r2SCAN+rVV10 predicts that the band of the O-H stretch of weakly hydrogen-bonded OH bonded to Si (the higher in wavenumber of 2 such; 2 modes per cell) at the reacting site before the step Ge-O-H* + HfCl4 → Ge-O-HfCl3* + HCl (earlier: GeCl4 binds at O-H and loses Cl as HCl, then H2O replaces the grafted group's Cl with OH, releasing HCl (three times)) on α-cristobalite SiO2(101) with 4.9 single silanols per nm² (1.6 nm² cell) (remark: such values missed their lab check in r2SCAN+rVV10) has an intensity-weighted mean harmonic frequency of 3764 1/cm and a harmonic frequency of the deuterated isotopologue (D replacing H) of 2742 1/cm.